Mg1 O1, complex of substitutional Na on the Mg site and the Mg vacancy, charge -1, spin 1, approx. C2v
functional: HSE06
net unpaired spin on all magnesium atoms combined: -0.02 electrons
net unpaired spin on all sodium atoms combined: 0.00 electrons
net unpaired spin on all oxygen atoms combined: 2.02 electrons